DFT results

formula & symmetry & case & functional & remark & frequency of resonant phonon scattering [THz] \\
\hline
3C-SiC & - & substitutional palladium impurity at the silicon site, charge state +2 & PBEsol (partly with r²SCAN force constants) + T-matrix & not checked against measurements; the defect's scattering is probably a little low; a weak resonance can come from the cell's size; from a small supercell, whose images affect the defect strongly & 4.1 \\
diamond cubic Si & Fd$\bar{3}$m, no. 227 & iron interstitial, charge state +1, 3 unpaired electrons & r²SCAN + T-matrix & not checked against measurements; leaves out scattering by the defect's spin or reorientation; rough, as its electronic state depends on the k-points & 2.6 \\